Calculated properties

Ba2OTe (P4/nmm), biaxial ε∥ = -3%, (001) plane by HSE06 (remark: doubtful: two programs disagree under PBEsol) => mean nearest-neighbor separation 2.753 Å, minimum distance from Ba to its nearest neighbors 2.449 Å
GaMg3Y4 (P4/mmm), +4.5% biaxial strain in (001), no Poisson relaxation by r2SCAN => mean nearest-neighbor separation 3.314 Å, minimum distance from Mg to its nearest neighbors 3.354 Å, longest Mg bond length in the first coordination shell 3.896 Å
Mg2Ge5ZnO8 (P4mm), on the lattice of Mg2Sn5ZnO8 by rev-vdW-DF2 => mean nearest-neighbor separation 2.080 Å, Ge-site bond length averaged over the 4 nearest neighbours 2.165 Å
Al6Cu2NiPt (P3m1), +1% biaxial strain in (0001), no Poisson relaxation by r2SCAN => mean nearest-neighbor separation 2.442 Å, minimum distance from Pt to its nearest neighbors 2.502 Å, longest Pt bond length in the first coordination shell 2.867 Å